DFT results

Task: estimate the r2SCAN result for an O atom (bonded to 1 In, 1 Ga and 2 Zn; 3.81 Å from the defect) at interstitial H (charge -1; as H on metal; nearest metals Zn at 1.8 Å, In at 2.0 Å, In at 2.4 Å, Ga at 2.7 Å and Ga at 2.7 Å) in InGaZnO4 quenched into the amorphous state at 3 K ps⁻¹ (remark: such values missed their lab check; a learned potential made the glass; usually not the lowest form at this charge).
Answer: nuclear quadrupole coupling constant C_Q of ¹⁷O -2.82 MHz and quadrupolar asymmetry 0.63